## PtAuAg<sub>2</sub> in Pmm2, #25, neutral vacancy on the silver sublattice (next to 6 Ag, 4 Au and 2 Pt), 32 atoms per supercell
DFT (PBEsol) results
electronic density of states near the Fermi level (within about 0.4 eV): 0.410 states/eV per atom